DFT results

We ran HISS on the (101) surface of Fe2Ge in I4/mmm, tetragonal (11.3 Å film) and found that its calculated band gap is 0.0 eV.
When the (10-10) surface of Hf2TlC MAX phase (14.3 Å film) is calculated with vdW-DF2 (remark: doubtful: it includes the strain energy of another functional's geometry), the surface energy is 1.8 J/m².
We ran DFT-r2SCAN on the (010) surface of NiCo2Se4 in C2/m (7.1 Å film) (remark: doubtful: it includes the strain energy of another functional's geometry) and found that its surface energy is 0.8 J/m².
When a silver dopant on an iridium site in TiIrAu in C2/m, monoclinic (1 in 12) is calculated with DFT-r2SCAN, the lattice constant a is 9.563 Å, the lattice constant b is 3.021 Å, the lattice constant c is 7.139 Å, the mean distance from the doped site to its 12 nearest neighbours is 2.857 Å and the change in volume per atom is 0.718 %.
We ran SCAN+rVV10 on Nb2WTiO8 in Cmmm, orthorhombic and found that its density of states within about 0.4 eV of the Fermi level is 0.353 states/eV per atom.
We ran r²SCAN+rVV10 on SFMO (Sr2FeMoO6) in I4/m, tetragonal and found that its density of states within about 0.4 eV of the Fermi level is 0.174 states/eV per atom, its spin polarisation near the Fermi level is -98.99 % and its largest spin moment on one atom is 3.856 μB.
We ran DFT-r2SCAN on a neutral silicon vacancy defect in U4Re7Si6 in Im-3m, cubic (34-atom cell, from the pure elements) and found that its formation energy is 3.8 eV.
When YSc2Hf3Ir6 in Immm, orthorhombic is calculated with HSE12s, the volume is 17 Å³ per atom.
When the (10-10) surface of TiNi2 in P6_3/mmc, hexagonal (8.1 Å film) is calculated with DFT-r2SCAN, the density of states within about 0.2 eV of the Fermi level is 1.297 states/eV per atom.
When a vanadium dopant on a chromium site in W3Cr in Fm-3m, cubic (1 in 8) is calculated with DFT-r2SCAN, the density of states within about 0.4 eV of the Fermi level is 0.484 states/eV per atom.
When a neutral S vacancy (site 5 of 6) in Sn2S3Te in P3m1 (48-atom cell, from the pure elements) is calculated with PET-MAD-S 1.6 (machine-learned potential) (remark: doubtful: it includes the strain energy of another functional's geometry), the formation energy is 1.9 eV.
When the (110) surface of K2Pd3Te4 in Fmmm (11.4 Å film) is calculated with DFT-PBEsol (remark: doubtful), the work function is 4.2 eV.